DFT results

| formula | symmetry | method | average volume per atom [Å³ per atom] |
|---|---|---|---|
| tetragonal Ga3B4P7 | I-4m2 | MACE-MPA-0 (machine-learned potential) | 14.9 |
| CdSiP2 | I-42d | DFT (r2SCAN) | 21.2 |
| orthorhombic Ca3MgSe4 (calcium magnesium selenide) | Imm2 | DFT (r2SCAN) | 30.0 |
| Ca2Zn2Sb2O | P63/mmc | DFT (r2SCAN) | 22.3 |